{"compound": "As2Se3", "space_group": "C2/m", "system": "As 3d5/2 core level", "method": "HSE06", "E_B referred to the valence-band maximum (VBM) [eV]": 41.37}
{"compound": "Sc₅Ge₃ (scandium germanide)", "space_group": "No. 193", "method": "r2SCAN", "pressure derivative of the highest mode frequency [cm-1/GPa]": 5.0, "Grüneisen parameter γ_i of the highest-wavenumber mode": 1.44, "minimum mode Grüneisen parameter γ_min (ω ≥ 50 cm-1)": 0.2, "bulk modulus B [GPa]": 89}